Calculated properties

Nb2Pd (Fmmm) | hybrid DFT (HSE06) | density of states within about 0.2 eV of the Fermi level 0.577 states/eV per atom | mean Fermi velocity 6.127 10⁵ m/s
ScInCr2O8 (P-3m1) | N12 | onset of strong absorption (10 per μm) 2.370 eV | reflectance at 589 nm 23.99 % | refractive index at 589 nm 2.918 | extinction coefficient at 589 nm 0.079 | refractive index at 193 nm 1.973 | extinction coefficient at 193 nm 1.432